Simulation summary

NaInTe2 (I4/mcm), hydrogen interstitial (H(i)) by the study of a defect (r²SCAN+rVV10, against HSE06's band edges) => E_form (mid-gap Fermi level, growth conditions favoring the defect) 1.48 eV
CdInPS (R3m), substitutional silicon impurity at the phosphorus site (Si(P)) by the study of a defect (r²SCAN, against HSE06's band edges) => E_form (mid-gap Fermi level, growth conditions favoring the defect) 1.30 eV
Ca4Ag4BAs3S12 (R3), substitutional phosphorus impurity at the sulfur site (P(S)) by the study of a defect (r²SCAN, against HSE06's band edges, with one trapped carrier's self-interaction removed) => E_form (mid-gap Fermi level, growth conditions favoring the defect) 2.54 eV
Ba2BiI (R-3m), interstitial H by the study of a defect (r²SCAN, against HSE06's band edges) => E_form (mid-gap Fermi level, growth conditions favoring the defect) 1.26 eV
h-magnesia, silver interstitial (Ag(i)) by the study of a defect (r²SCAN, against HSE06's band edges, with one trapped carrier's self-interaction removed) => E_form (mid-gap Fermi level, growth conditions favoring the defect) 5.15 eV, silver interstitial defect formation energy relative to the pure element, with the Fermi level at midgap 5.15 eV
wurtzite magnesium telluride, hydrogen interstitial (H(i)) by the study of a defect (r²SCAN, against HSE06's band edges) => E_form (mid-gap Fermi level, growth conditions favoring the defect) 2.00 eV
Mg9W12(OH)2S24Cl16 (P3), substitutional phosphorus impurity at the sulfur site (P(S)) by the study of a defect (r²SCAN+rVV10, against HSE06's band edges) => E_form (mid-gap Fermi level, growth conditions favoring the defect) 4.84 eV
AlSi4C4N (Pmc21), copper interstitial (Cu(i)) by the study of a defect (r²SCAN, against HSE06's band edges, with one trapped carrier's self-interaction removed) => E_form (mid-gap Fermi level, growth conditions favoring the defect) 5.22 eV, copper interstitial defect formation energy relative to the pure element, with the Fermi level at midgap 5.22 eV
Zn4As2Se (I-42d), Cu on Zn's site by the study of a defect (r²SCAN+rVV10, against HSE06's band edges, with one trapped carrier's self-interaction removed) => E_form (mid-gap Fermi level, growth conditions favoring the defect) 1.05 eV
K8Ag8Mg8HfSn7O32 (P1), substitutional palladium impurity at the silver site (Pd(Ag)) by the study of a defect (r²SCAN+rVV10, against HSE06's band edges) => E_form (mid-gap Fermi level, growth conditions favoring the defect) 1.95 eV
zinc selenite (Pnma), substitutional lithium impurity at the zinc site (Li(Zn)) by the study of a defect (r²SCAN+rVV10, against HSE06's band edges, with one trapped carrier's self-interaction removed) => E_form (mid-gap Fermi level, growth conditions favoring the defect) -0.57 eV
InSnBr3 (Pnma), interstitial H by the study of a defect (r²SCAN, against HSE06's band edges) => E_form (mid-gap Fermi level, growth conditions favoring the defect) 0.82 eV
monoclinic zirconium molybdate (C2/c), sodium interstitial (Na(i)) by the study of a defect (r²SCAN, against HSE06's band edges, with one trapped carrier's self-interaction removed) => E_form (mid-gap Fermi level, growth conditions favoring the defect) -0.77 eV, midgap interstitial formation energy E_form relative to the elemental phase -3.82 eV
ordered Mg0.5Cd0.5Te (P-4m2), substitutional antimony impurity at the tellurium site (Sb(Te)) by the study of a defect (r²SCAN+rVV10, against HSE06's band edges, with one trapped carrier's self-interaction removed) => E_form (mid-gap Fermi level, growth conditions favoring the defect) 0.94 eV
TlYTeSe (R3m), hydrogen interstitial (H(i)) by the study of a defect (r²SCAN, against HSE06's band edges) => E_form (mid-gap Fermi level, growth conditions favoring the defect) 1.17 eV
Ca3Al2As4 (Pnnm), hydrogen interstitial (H(i)) by the study of a defect (r²SCAN+rVV10, against HSE06's band edges) => E_form (mid-gap Fermi level, growth conditions favoring the defect) 1.42 eV
Li3Cu2Al5Se4S6 (C222), As on Se's site by the study of a defect (r²SCAN, against HSE06's band edges) => E_form (mid-gap Fermi level, growth conditions favoring the defect) 1.26 eV
Li2CaSn2Te4 (R-3m), hydrogen interstitial (H(i)) by the study of a defect (r²SCAN, against HSE06's band edges) => E_form (mid-gap Fermi level, growth conditions favoring the defect) 1.57 eV
Sr2HfZrO6 (P21/c), copper interstitial (Cu(i)) by the study of a defect (r²SCAN, against HSE06's band edges) => E_form (mid-gap Fermi level, growth conditions favoring the defect) 2.88 eV, copper interstitial defect formation energy relative to the pure element, with the Fermi level at midgap 2.88 eV
K2AcF5 (Cmcm), substitutional barium impurity at the potassium site (Ba(K)) by the study of a defect (r²SCAN, against HSE06's band edges, with one trapped carrier's self-interaction removed) => E_form (mid-gap Fermi level, growth conditions favoring the defect) -2.21 eV
ordered Mg0.8Zn0.2O (I4/m), substitutional nitrogen impurity at the oxygen site (N(O)) by the study of a defect (r²SCAN, against HSE06's band edges, with one trapped carrier's self-interaction removed) => E_form (mid-gap Fermi level, growth conditions favoring the defect) 2.56 eV
KNaCdTe2 (Cmc21), hydrogen interstitial (H(i)) by the study of a defect (r²SCAN+rVV10, against HSE06's band edges) => E_form (mid-gap Fermi level, growth conditions favoring the defect) 1.83 eV
silicon monosulfide (Cmcm), hydrogen interstitial (H(i)) by the study of a defect (r²SCAN+rVV10, against HSE06's band edges) => E_form (mid-gap Fermi level, growth conditions favoring the defect) 1.76 eV
barium aluminum tantalate (Fm-3m), copper interstitial (Cu(i)) by the study of a defect (r²SCAN, against HSE06's band edges) => E_form (mid-gap Fermi level, growth conditions favoring the defect) 4.94 eV, copper interstitial defect formation energy relative to the pure element, with the Fermi level at midgap 4.94 eV